Computed values

| Compound | Space group | System | Functional | Remark | Result |
|---|---|---|---|---|---|
| TaO$_2$F | P3$_1$21, no. 152 | - | r²SCAN | - | total magnetic moment per atom 0.00 μB per atom |
| ScAgC | P2$_1$/m, no. 11 | - | r²SCAN | - | D$_{calc}$ 6.25 g/cc; energy relative to competing phases 35 meV per atom; cohesive energy E$_c$ 5.20 eV/atom; DOS at the Fermi level 0.31 per eV per atom |
| Sr2LaO3 | I4/mmm | - | r²SCAN | - | D$_{calc}$ 5.87 g/cc; energy relative to competing phases 62 meV per atom; cohesive energy E$_c$ 5.63 eV/atom; DOS at the Fermi level 0.22 per eV per atom |
| FeMn$_{2}$YSr$_{2}$O$_{9}$ | P$\bar{3}$c1 | - | r2SCAN+U | the magnetic order is undecided | highest magnetic moment on any atom 3.88 μ_B; magnetisation μ$_{0M}$ 0.77 T; ferromagnetic stabilization energy relative to the lowest competing magnetic order 0.0 meV per magnetic atom |
| Ga$_3$AlO$_3$ | Cmc2$_1$, no. 36 | - | r²SCAN | - | enthalpy of formation -1.65 eV/atom |
| V$_3$Mn$_4$C$_5$ | P$\bar{3}$m1, no. 164 | double counting: fixed, bands: r2scan, kelvin: 600 | r2SCAN+DMFT at 600 K with a fixed double counting | - | magnetic-ion contribution to the states at the poorer edge of the DMFT gap (0 if there is no gap or a wide band sets it) 0.00 % |
| K2BaFe6O11 | P4bm | - | r2SCAN+U | - | highest magnetic moment on any atom 3.70 μ_B; magnetisation μ$_{0M}$ 0.00 T; ferromagnetic stabilization energy relative to the lowest competing magnetic order -292 meV per magnetic atom |
| In$_2$SbSe$_5$ | P2/c, no. 13 | - | r2SCAN+rVV10 | - | enthalpy of formation -0.49 eV/atom |